{"compound": "monoclinic Ti₂TaVC₄", "space_group": "C2/m, #12", "method": "GGA-PBEsol", "ΔEf [eV per atom]": -0.76}